| Crystal | Functional | Remark | Result |
|---|---|---|---|
| Pt3Au on amorphous ZrO2 | DFT-r2SCAN | a learned potential made the glass; this method failed a lab check: effective work function on HfO₂ | effective work function 5.01 eV |
| Zn3Co on amorphous HfO2 | DFT-r2SCAN | a learned potential made the glass; this method failed a lab check: effective work function on HfO₂ | effective work function 3.82 eV |
| Zr3Ni deposited on a-ZrO2 | DFT-r2SCAN | a learned potential made the glass; this method failed a lab check: effective work function on HfO₂ | effective work function 3.67 eV |
| V3Ni deposited on a-SiO2 | DFT-r2SCAN | a learned potential made the glass | effective work function 4.12 eV; work function of the parted electrode 4.12 eV; unrelaxed work of separation 1.76 J/m² |
| W3Ti deposited on a-ZrO2 | DFT-r2SCAN | a learned potential made the glass; this method failed a lab check: effective work function on HfO₂ | effective work function 3.85 eV |
| MoNi on amorphous HfO2 | DFT-r2SCAN | a learned potential made the glass; this method failed a lab check: effective work function on HfO₂ | effective work function 4.06 eV |
| Hf3Al on amorphous Al2O3 | DFT-r2SCAN | a learned potential made the glass; this method failed a lab check: effective work function on HfO₂ | effective work function 3.65 eV |
| Ti3Ga deposited on a-ZrO2 | DFT-r2SCAN | a learned potential made the glass; this method failed a lab check: effective work function on HfO₂ | effective work function 3.77 eV |
| Sc3Zr deposited on a-SiO2 | DFT-r2SCAN | a learned potential made the glass | effective work function 3.44 eV; work function of the parted electrode 3.04 eV; unrelaxed work of separation 3.88 J/m² |
| Pt3Si deposited on a-Al2O3 | DFT-r2SCAN | a learned potential made the glass; this method failed a lab check: effective work function on HfO₂ | effective work function 5.05 eV |
| AgY on amorphous ZrO2 | DFT-r2SCAN | a learned potential made the glass; this method failed a lab check: effective work function on HfO₂ | effective work function 3.61 eV |
| Pd3Zr on amorphous SiO2 | DFT-r2SCAN | a learned potential made the glass | effective work function 4.24 eV; work function of the parted electrode 4.21 eV; unrelaxed work of separation 0.953 J/m² |
| Ti3Tc deposited on a-HfO2 | DFT-r2SCAN | a learned potential made the glass; this method failed a lab check: effective work function on HfO₂ | effective work function 3.62 eV |
| RuSn on amorphous ZrO2 | DFT-r2SCAN | a learned potential made the glass; this method failed a lab check: effective work function on HfO₂ | effective work function 4.38 eV |
| PtSi deposited on a-HfO2 | DFT-r2SCAN | a learned potential made the glass; this method failed a lab check: effective work function on HfO₂ | effective work function 3.99 eV |
| Ir deposited on a-ZrO2 | DFT-r2SCAN | a learned potential made the glass; this method failed a lab check: effective work function on HfO₂ | effective work function 4.80 eV |
| V3Ta deposited on a-SiO2 | DFT-r2SCAN | a learned potential made the glass | effective work function 3.84 eV; work function of the parted electrode 3.80 eV; unrelaxed work of separation 2.30 J/m² |
| CuOs on amorphous Al2O3 | DFT-r2SCAN | a learned potential made the glass; this method failed a lab check: effective work function on HfO₂ | effective work function 4.23 eV |
| PdRh on amorphous ZrO2 | DFT-r2SCAN | a learned potential made the glass; this method failed a lab check: effective work function on HfO₂ | effective work function 4.85 eV |
| Pt3Ni on amorphous Al2O3 | DFT-r2SCAN | a learned potential made the glass; this method failed a lab check: effective work function on HfO₂ | effective work function 5.11 eV |
| AgTi on amorphous ZrO2 | DFT-r2SCAN | a learned potential made the glass; this method failed a lab check: effective work function on HfO₂ | effective work function 3.83 eV |
| MnTi deposited on a-Al2O3 | DFT-r2SCAN | a learned potential made the glass; this method failed a lab check: effective work function on HfO₂ | effective work function 3.62 eV |
| HfMo deposited on a-Al2O3 | DFT-r2SCAN | a learned potential made the glass; this method failed a lab check: effective work function on HfO₂ | effective work function 3.77 eV |
| BeTi deposited on a-Al2O3 | DFT-r2SCAN | a learned potential made the glass; this method failed a lab check: effective work function on HfO₂ | effective work function 3.72 eV |